Mg6S5Se (C2/m), (010) surface, 11.1 Å film by r2SCAN meta-GGA → CBM depth below vacuum 2.98 eV
KTaO3 (R-3), (11-20) surface, 5.4 Å film by HISS → CBM depth below vacuum 1.14 eV
(0001)-oriented hexagonal LaH$_{3}$O$_{3}$ surface (#176), 5.7 Å thin film by r2SCAN meta-GGA → CBM depth below vacuum 1.04 eV
(110)-oriented tetragonal La$_{2}$PtN$_{2}$ surface (#139), 10.5 Å thin film by r2SCAN meta-GGA → CBM depth below vacuum 2.64 eV
trigonal Na$_{3}$Bi (sodium bismuthide) (#165), (0001) surface, 14.4 Å thin film by HSE06 hybrid DFT → CBM depth below vacuum 2.61 eV
Ga3NP2 (Imm2), (010) surface, 16.4 Å film by DFT (PBEsol) → CBM depth below vacuum 4.90 eV
LiBaBi (P4/nmm), (100) surface, 14.9 Å film by DFT-LDA → CBM depth below vacuum 2.32 eV
CsSrSbBr6 (P312), (11-20) surface, 3.8 Å film by HSE12 (remark: doubtful: the cells may differ in a second way, such as a distortion that only some of them made, so their differences needn't come from the stated change) → CBM depth below vacuum 3.78 eV